compound & symmetry & case & theory & work function [eV] \\
\hline
Zr$_3$SnN$_2$ & P6$_3$/mmc & (10$\bar{1}$0) surface plane & r²SCAN & 3.02 \\
Zr$_3$Sn$_2$ & P4/mbm & (100) surface plane & r²SCAN & 3.80 \\
NaHf$_4$N$_5$ & Immm & (105) surface plane & r²SCAN & 2.05 \\
η-trimanganese dinitride & - & (114) surface plane & r²SCAN & 3.74 \\
antiperovskite MgNi$_3$C & - & (111) surface plane, spin-paired calculation & PBEsol & 4.71 \\
Zr$_2$CuSi$_2$ & C2/m & (311) surface plane & r2SCAN+rVV10 & 3.96 \\
Ta$_2$Be$_3$ & Cmcm & (151) surface plane & r²SCAN & 4.52 \\
TbAl4 & Imma & (100) surface & r²SCAN & 4.00 \\
Sc$_4$Co$_3$Ru & P4/mmm & (113) surface plane & r²SCAN & 3.33 \\
LiRh2As & Fm-3m & (110) surface & r²SCAN & 4.04 \\
Hf$_4$CuGe$_4$ & C2/m & (31$\bar{3}$) surface plane & r²SCAN & 3.86 \\
B2 ScRu & - & (111) surface plane & r²SCAN & 3.81 \\
PrRh₂Ge₂ & I4/mmm & (1 0 3) slab & r²SCAN & 4.09 \\
NiCu8 & P-3m1 & (01-13) surface & r²SCAN & 4.87 \\
DyPtAs & P63/mmc & (11-28) surface & r²SCAN & 3.98 \\
YNiP & P6$_3$/mmc & (11$\bar{2}$8) surface plane, spin-paired calculation & r²SCAN & 3.49 \\